Computed values

[r²SCAN] tetragonal Ta2Ti (201) surface in #136: workfunction = 3.81 eV
[a learned potential, on slabs that it relaxed and DFT didn't] trigonal CuY6Cs5Se12 in #150: mean surface energy γ of the equilibrium morphology (slabs relaxed by ML force field, not by DFT) = 0.36 J/m2, fractional contribution of the dominant facet family to the Wulff surface area, using MLFF-relaxed rather than DFT-relaxed slabs = 60 %, equilibrium crystal shape (ECS) flatness (slabs relaxed by ML potential, not DFT) = 2.9, equilibrium crystal shape (ECS) elongation from MLFF-relaxed slabs without DFT relaxation = 1, Wulff shape sphericity (MLIP-relaxed slabs, no DFT relaxation) = 0.76
[r²SCAN] Zr2AuGa in Amm2: magnetic moment = 0.00 μB per atom
[r²SCAN] rhombohedral MoB2: ΔHf = -0.45 eV atom⁻¹ [experiment: MoB2 (hexagonal, P6/mmm): formation enthalpy -96.3 kJ/mol (298 K)]
[r²SCAN] triclinic Al5Si18C20PN4 (101) surface in #1 (remark: may be polar): E_surf = 3.38 J/m2
[r²SCAN] tetragonal Ca2Sr2Ba2RbH5S4 in #139: volume = 23.4 Å³ per atom
[r²SCAN+rVV10] monoclinic SnBF5 in #4: compression modulus = 23 GPa
[r²SCAN] monoclinic Zr4As2O13 in #5: calculated Eg (direct) = 3.98 eV
[r²SCAN] SrNiO2 in P212121, (001) surface, no spin: E_surf = 0.80 J/m2
[r²SCAN] trigonal Sn6NbZr3Y6 (10-10) surface in #149 (remark: on the Y side of (10−10), next to Y and Zr): E_ads(dissociated CH4, adjacent fragments, r2SCAN) = -0.84 eV
[the study of doping limits (r²SCAN+rVV10, against HSE06's band edges)] Sr8ON4 in F-43m: depth of the n-type pinning level below the bottom of the conduction band = 0.79 eV, p-type pinning energy relative to the VBM = 0.66 eV
[r²SCAN+rVV10] monoclinic MgLi2B4C4 in #13: ΔHf = -0.34 eV atom⁻¹
[HSE] triclinic AgBi2TaO10Te2 in #2: volume = 14.9 Å³ per atom
[HSE06+D3] monoclinic W2KCs3S8 in #15: magnetic moment = 0.00 μB per atom
[r²SCAN] orthorhombic RhNi2Y3Sb3 (132) surface in #44, no spin: E_surf = 1.26 J/m2
[r²SCAN] Ru2PtSn6 in P-3m1, (01-12) surface: E_surf = 0.87 J/m2